Simulation summary

Formula, Symmetry, System, Theory, Remark, Result, observed
Sr5Mg21Ge15, P4/m, -, DFT (r2SCAN), -, density ρ 3.66 g/cm3; signed distance to the hull of all other phases (positive above) 36 meV atom⁻¹; cohesion energy 2.94 eV per atom; D(EF) 0.05 per eV per atom, -
zincblende magnesium sulfide, -, -, DD-r2SCANH, -, "bandgap difference (lowest direct − fundamental, DD-r2SCANH) 0.00 eV", -
RbBO2, Pnma, -, r2SCAN+rVV10, -, formation energy from the elements -2.4 eV per atom, RbBO2 (R-3c): formation enthalpy = -971 kJ/mol (298 K)
Y2SnSb, Cmcm, (101) face, DFT (r2SCAN), -, specific surface energy 0.7 J/m^2, -
Bi3Ga5O12, P2, -, DFT (r2SCAN), -, formation energy from the elements -1.8 eV per atom, -
Ni3Mn3V4O16, C2221, (110) surface, r2SCAN+U, -, ionization potential (IP) 5.8 eV, -
Ni9Zn2Ga7, Cmmm, slab: large, DFT (r2SCAN), +0.85 eV and +0.62 eV on other faces, adsorption energy of CH3 calculated with the r²SCAN functional 0.84 eV, -
Lu6Os7Ga16, Fm-3m, -, DFT (r2SCAN), -, compression modulus 144 GPa, -
Th2MoTc2CoSi4, Ibam, (123) face, DFT (r2SCAN), -, specific surface energy 1.7 J/m^2, -
DyTiO3Cl, C2/m, -, r2SCAN+rVV10, -, density ρ 5.54 g/cm3; signed distance to the hull of all other phases (positive above) -16 meV atom⁻¹, -
ordered Zr0.75Ti0.25C, C2/m, (31-1) face, DFT (r2SCAN), -, work function φ 4.1 eV, -
Cs11Sb3O13, P1, -, DFT (r2SCAN), -, magnetic moment 0.0 μB/atom, -
ordered K0.25Na0.75GaTe2, P21, "(111) face, against: water", r2SCAN+rVV10, from the mean of two faces 1.1 eV apart; about 0.5 eV more on a face of like energy, VBM depth below vacuum (semi-local functional) 5.28 eV; semilocal EA 3.22 eV, -
V5O6, Cm, -, hybrid DFT (HSE06), -, volume 10 Å^3/atom, -
Sr2HfO4, Pbam, (001) surface, DFT (r2SCAN), -, specific surface energy 1.1 J/m^2, -
LiPrCo26Ni14Al4B12, R3m, -, RPBE, on (0001), potential of zero charge (RPBE) -1.02 V; EDL capacitance calculated with the RPBE functional 15.0 μF/cm², -
Ti7WSnO, C2221, (041) surface, DFT (r2SCAN), -, specific surface energy 2.0 J/m^2, -
Pb13Bi10Te15, R3m, -, r2SCAN+rVV10, -, density ρ 8.54 g/cm3; signed distance to the hull of all other phases (positive above) 39 meV atom⁻¹; cohesion energy 3.04 eV per atom; D(EF) 0.25 per eV per atom, -
CeBiHf6Si8O32, I-4, -, DFT (r2SCAN), the magnetic order is undecided, maximum local moment m_max 0.16 Bohr magnetons; μ0M 0.02 T; FM stabilisation energy against the most favourable competing order 0.0 meV per magnetic atom, -
Hf3CoCu5, P-62m, face: (0 0 1), r2SCAN+rVV10, -, weighted surface energy γ̄ (Wulff shape) 2.20 J/m^2; flatness of the Wulff polyhedron 1.07; crystal elongation from the Wulff construction 1; ΔEf (5 nm particle) 0.152 eV per atom; A({0001})/A_total from the Wulff construction 6 %, -
double perovskite Ca2AlTaO6, -, -, hybrid DFT (HSE06), -, "calculated smallest direct band-gap energy Eg,dir 5.97 eV", -
Nb4N5, I-4m2, -, DFT (r2SCAN), -, compression modulus 327 GPa, -
Mg20Sb13, P-1, -, "r2SCAN+rVV10, with faces that a learned potential relaxed and DFT didn't", -, "E_f (5 nm NP, from slabs relaxed by MLIP, not DFT) -0.272 eV per atom", -
Au2Al3Pb, P-3m1, (0001) face, DFT (r2SCAN), -, specific surface energy 0.2 J/m^2, -